{"formula": "H3Si–Cl bond activation via BF insertion", "xc": "MP2 (PySCF)", "barrier to insertion [kJ/mol]": 52.99}
{"formula": "GaBr insertion into H3Si-SiH3", "xc": "CCSD(T) at the basis limit", "barrier to insertion [kJ/mol]": 177.57, "ΔrE [kJ/mol]": -18.86, "ET − ES of the attacking species [kJ/mol]": 336.07}